Pb2EuS3 in P-3m1 / r2SCAN+rVV10 / electrons per atom (filled shells, Pb 6s) 1.9 / band centre from the Fermi level (filled shells, Pb 6s) -8.51 eV / electrons per atom (filled shells, Pb 6p) 1.5 / electrons per atom (filled shells, Eu 5d) 1.4 / electrons per atom (filled shells, Eu 4f) 6.9 / band centre from the Fermi level (filled shells, Eu 4f) -0.21 eV
CaPd9Bi2 in P4/mmm / r2SCAN / electrons per atom (filled shells, Pd 4d) 9.4 / band centre from the Fermi level (filled shells, Pd 4d) -2.63 eV / electrons per atom (filled shells, Bi 6s) 1.7 / band centre from the Fermi level (filled shells, Bi 6s) -11.31 eV / electrons per atom (filled shells, Bi 6p) 2.9 / band centre from the Fermi level (filled shells, Bi 6p) -4.70 eV
scandium tellurate in P321 / r2SCAN / electrons per atom (filled shells, O 2p) 5.0 / band centre from the valence band top (filled shells, O 2p) -2.05 eV
Ag₇Zn₂Al₂ in Imm2 / r2SCAN / electrons per atom (filled shells, Ag 4d) 9.8 / band centre from the Fermi level (filled shells, Ag 4d) -5.38 eV / electrons per atom (filled shells, Zn 3d) 10 / band centre from the Fermi level (filled shells, Zn 3d) -7.79 eV / electrons per atom (filled shells, Al 3p) 2.9 / band centre from the Fermi level (filled shells, Al 3p) -3.47 eV